G0W0@ωB97X-D3(BJ)//ωB97X-D3(BJ) run on gaseous Cu(acac)(NMe3), name: (acetylacetonato)(trimethylamine)copper (remark: not checked against measurements) finished: EB of occupied level 25 (numbered from the HOMO, degenerate levels grouped) = 21.8 eV, EB of occupied level 26 (numbered from the HOMO, degenerate levels grouped) = 23.4 eV, EB of occupied level 27 (numbered from the HOMO, degenerate levels grouped) = 23.8 eV, EB of occupied level 28 (numbered from the HOMO, degenerate levels grouped) = 29.5 eV, EB of occupied level 29 (numbered from the HOMO, degenerate levels grouped) = 30.5 eV